| Compound | System | Functional | Remark | Initial-state In 1s core-level shift (CLS) from the mean In binding energy in the defect-free film [eV] | Initial-state In 1s core-level shift (CLS) from the same atom's binding energy in the pristine structure [eV] |
|---|---|---|---|---|---|
| amorphous InGaZnO4 of low density (5.24 g/cm³) | In atom (bonded to 5 O; to 6 O without the defect; 2.05 Å from the defect) at an O vacancy (charge +2; the missing O was bonded to 2 In and 2 Zn; nearest metals In at 2.0 Å, Zn at 2.2 Å, Zn at 2.3 Å, Ga at 3.4 Å and Ga at 3.8 Å) | r2SCAN | not checked against measurements; a learned potential made the glass; includes a lasting rearrangement of the glass; without the cell's charged background, about 0.2 eV higher per unit of positive charge; with the core hole its sign may differ | 0.02 | 0.60 |